Calculated properties

N vacancy close to the Si3N4/GaN interface for the two polar orientations of GaN, 3.9 Å into the GaN from interface 1, the Ga face, (0001), of GaN against Si3N4, total charge +2, reaction: H in the N vacancy → the vacancy + H on a nearby anion | HSE06 + transition-state theory with a kT/h prefactor (remark: one path at one site in one model; a higher saddle may be missing; not checked against measurements) | log₁₀ of the forward reaction rate (s⁻¹) including zero-point energy at 125 °C: -15.6 | log₁₀ of the forward reaction rate (s⁻¹) including zero-point energy at 400 °C: -3.7
Os2Al3 (space group I4/mmm), orientation-averaged, single crystal, diffuse surface scattering (p = 0) | RPBE + a Boltzmann size-effect model (remark: not checked against measurements; its bulk resistivity comes from a calculation that missed its lab check) | line resistivity at 295 K (5 nm CD, aspect ratio 1): 71.9 μΩ-cm | line resistivity at 295 K (10 nm CD, aspect ratio 1): 47.8 μΩ-cm | line resistivity at 295 K (20 nm CD, aspect ratio 1): 35.7 μΩ-cm | line resistivity at 295 K (50 nm CD, aspect ratio 1): 28.6 μΩ-cm
CF2 + CH2F dissociation channel of the isolated CH2FCF2 molecule, parent molecule: 1,1,2-trifluoroethyl radical | CCSD(T)//ωB97X-D3(BJ) (remark: not checked against measurements) | BDE(0 K): 2.34 eV
MoOCp adsorbed on Mo(110) | rev-vdW-DF2 | d(Mo–O) in the adsorbate: 2.07 Å
the gas-phase dissociative ionization e⁻ + GaH3(PH3) → GaH3⁺ (as loosely held pieces) + PH3 + 2 e⁻ | ωB97M-V//ωB97X-D3(BJ) (remark: not checked against measurements) | 0 K thermochemical limit for the reaction: 10.67 eV
Al2Ti (space group Cmmm), with the a axis shorter than b | PBEsol + Boltzmann transport (remark: the same calculation in r2SCAN missed its lab check) | phonon-limited electron mean free path at 295 K along the a axis, calculated as ρλ divided by the phonon-limited resistivity: 10.6 nm | λ_b at 295 K, electron mean free path from (ρλ)_b/ρ_ph,b: 10.5 nm | phonon-limited electron mean free path at 295 K along the c axis, calculated as ρλ divided by the phonon-limited resistivity: 10.1 nm | current-weighted electron MFP along a at 295 K: 11.4 nm | current-weighted electron mean free path along the b axis at 295 K: 11.3 nm | current-weighted electron mean free path along the c axis at 295 K: 11.0 nm
surface reaction AlClF* → AlF* + Cl* on the Al-terminated γ-TiAl(110) surface | harmonic transition-state theory on optB88-vdW//rev-vdW-DF2 (remark: the same calculation in rev-vdW-DF2 missed its lab check on barriers) | log10(k_f/s⁻¹) at 200 °C: 8.0 | log10(k_f/s⁻¹) at 300 °C: 8.9 | log10(k_f/s⁻¹) at 400 °C: 9.5 | lg(k_rev/s⁻¹) at 300 °C, site-normalised, unit coverages: 11.9
gas-phase ion-pair formation e⁻ + Hf(OMe)4(NHMe2) → Hf(OMe)3(NHMe2)⁺ + OCH3⁻ + e⁻ | B2GP-PLYP-D3(BJ)//ωB97X-D3(BJ) (remark: not checked against measurements) | 0 K thermochemical limit for the reaction: 7.57 eV